DFT results

Compound	Space group	System	Theory	Remark	Result
HfZrO4	Pc	Ta on Hf's site next to a vacancy of O, an ordered alloy	PBE0	some electrons of Ta_Hf–v_O(-5) may be the host's own; Ta_Hf–v_O(-5) may not be converged	(-5/-3) thermodynamic transition level above the valence band edge 5.92 eV
Mg<sub>3</sub>SeS<sub>2</sub>	Immm	(103)-oriented surface, Mg<sub>3</sub>SeS<sub>2</sub> termination above Mg<sub>3</sub>SeS<sub>2</sub>, from the bulk band edges	HSE06 hybrid DFT	-	ionisation energy 5.63 eV
SnCu<sub>2</sub>BaS<sub>4</sub>	P3<sub>1</sub>21	N-on-S substitution, site 6c at 0.11 0.77 0.5	HSE06 hybrid DFT	-	(-1/0) thermodynamic transition level above the valence band edge 0.57 eV; (-1/0) thermodynamic transition level below the conduction band edge 1.03 eV
Sc<sub>4</sub>C	P-3m1	(10-11)-oriented surface, Sc termination above Sc and C	r2SCAN meta-GGA	-	γ<sub>surf</sub> 1.49 J m⁻²
PbZr<sub>3</sub>O	Cmcm	(010)-oriented surface, a half-occupied layer of Pb termination above 2 Zr	r2SCAN meta-GGA	-	azimuthally averaged tensile surface stress 3.0 N/m
Hf<sub>2</sub>BaO<sub>5</sub>	C2/m	Al-on-Hf substitution, site 4i at 0.29 0 0.13	r²SCAN with HSE06 band edges	-	number of singly occupied orbitals in the +1 charge state 0.00; number of singly occupied orbitals in the 0 charge state 1; number of singly occupied orbitals in the -1 charge state 0.00
AlGaFe	Pmmm	(011)-oriented surface, GaAl termination above Fe	r2SCAN meta-GGA	-	work function φ 3.98 eV
Ag<sub>2</sub>BaS<sub>2</sub>	P-3m1	-	r2SCAN meta-GGA	-	calculated E<sub>gap</sub> 1.38 eV